PBEsol predicts that the band of the Si-O stretch of O bonded to Hf and Si (mixed with the Si-O stretch of OH bonded to Si; motion of the slab's own bonds; the higher in wavenumber of 2 such; one mode per cell) at the reacting site after the step O-H* + O-Hf(C5H5)(NMe2)2* → (O)2Hf(C5H5)(NMe2)* + HNMe2 (earlier: HfCp(NMe2)3 binds at O-H and loses NMe2 as HNMe2) on amorphous SiO2 with 4.1 OH/nm² (in-plane cell area of 1.5 nm²) (remark: not checked against measurements; one small patch, and a learned potential made the glass; the product may have lower forms; rough, from few k-points) has an in-plane IR intensity per cell (x + y) of 50 km/mol.
LAK on r²SCAN geometries gives an O atom (bonded to 3 In and 1 Ga; to 2 In and 1 Ga without the defect; 3.97 Å from the defect) at an O vacancy holding one H (charge +1; as H on metal; the missing O was bonded to 2 In and 1 Ga; nearest metals In at 1.8 Å, In at 2.0 Å, Ga at 2.8 Å, In at 3.6 Å and Ga at 3.7 Å) in amorphous In-Ga oxide (In:Ga = 1:1) (remark: such values missed their lab check; a learned potential made the glass; includes a lasting rearrangement of the glass) an electric quadrupole coupling constant C_Q of the O-17 nucleus of -2.11 MHz.
rev-vdW-DF2 gives C2 adsorbed on Si-terminated ZrSi2(021) (axes c < a < b) a Bader charge on the adsorbate (net) of -2.30 e, a work function shift on adsorption at 1 adsorbate per 0.92 nm² of -0.15 eV and an upper end of the adsorbate's harmonic vibrational spectrum of 1738 cm⁻¹.
r²SCAN-D4//PBE0-D3(BJ) predicts that the gas-phase reaction GaMe2(OiPr) + H2O → GaMe2(OH) + iPrOH (remark: not checked against measurements) has a reaction enthalpy ΔHr at T = 298 K of 1.9 kJ mol⁻¹.
DD-RSH-CAM gives a Sb dopant on a Se site (Sb_Se) in ordered ZnSe0.25S0.75 (space group P-43m, #215) (alloy with an ordered atomic arrangement) (remark: an unsure finite-size correction; this method missed its lab check) a trap level Et − Ev (5+/1+) of 0.56 eV and a trap depth Ec − Et (5+/1+) of 3.14 eV.
LC-ωPBE gives a Si dangling bond (backed by two Si and one Ge, a model of the Pb1 centre) near the interface of SiO2 on pseudomorphic Si0.75Ge0.25(001) with the in-plane lattice constant of Si (1.0 Å into the Si0.75Ge0.25 from interface 1, total charge 0, reaction: Si• + HF → Si-F + H) (remark: one path at one site in one model; an end point may not be fully relaxed; the path dips below its start; not checked against measurements) an initial-state energy relative to the isolated neutral dangling bond and gas-phase HF of -0.08 eV.
PBE0-D3(BJ)//ωB97X-D3(BJ) gives the gas-phase dissociation IrCp(NCMe) → IrCp + MeCN (NCMe: acetonitrile) (remark: not checked against measurements) a dissociation energy at 0 K of 1.91 eV.
r²SCAN+rVV10 predicts that the band of the N-H stretch of weakly hydrogen-bonded NH bonded to two Si (2 modes per cell) at the reacting site before the step N-H* + MoF6 → N-MoF5* + HF on β-Si3N4(0001) with 6.0 NH2/nm² and 6.0 NH/nm² (in-plane cell area of 1.5 nm²) (remark: such values missed their lab check in r2SCAN+rVV10) has a harmonic band position averaged over modes with intensities as weights of 3393 cm⁻¹ and a harmonic band position after H → D exchange of 2479 cm⁻¹.